Computed values

LiZnH₂(BH₄) (space group Cc) by DFT-PBE → cell volume per atom 9.9 A^3/atom
GdLuO₃ (space group R3c) by DFT-r2SCAN → cell volume per atom 14.3 A^3/atom